DFT results

We ran ωB97M-V//ωB97X-D3(BJ) on the gas-phase dissociation nBu⁺ (rearranged) → 1-C4H8 + H⁺ (parent molecule: butyl radical) (remark: not checked against measurements) and found that its energy of dissociation at 0 K is 7.90 eV. When O-site F in amorphous In-Ga mixed oxide ([In]:[Ga] = 2:1) (charge -1, as a fluoride ion, with two electrons trapped near it, with F bonded to Ga at 1.96 Å, In at 2.18 Å, In at 2.47 Å) is calculated with r²SCAN (remark: a learned potential made the glass; in a larger cell the conduction band may take its electrons), the highest harmonic LVM wavenumber of the defect in a rigid host is 399 cm^-1 and the QTAIM charge of that F atom is -0.81 e. When H on O's site in ZrO2 (Pca21) (on the 4a site with 3 Zr + 1 O neighbours at a mean 2.23 Å) is calculated with r²SCAN, the closest hydrogen–zirconium distance, charge state 0 is 2.07 angstrom, the hydrogen displacement from the lattice site in the 0 charge state is 0.15 angstrom, the closest hydrogen–zirconium distance, charge state -1 is 2.05 angstrom and the hydrogen displacement from the lattice site in the -1 charge state is 0.41 angstrom. We ran r²SCAN+rVV10 on the etch step (*O)3Si(OCH3) + HCl(g) → (*O)2SiCl(OCH3) + *OH (HCl breaking the Si-O back bond) on hydroxylated (101) face of α-cristobalite (SiO2) bearing 4.9 Q³ silanols per nm² (lateral cell size: 1.63 nm²) (remark: not checked against measurements) and found that its energy change on adsorption of the intact reactant (negative if bound) is -0.50 eV, its product energy relative to the separated reactants is 0.82 eV and its E(product) − E(separated reactants) at the best site found is 0.05 eV.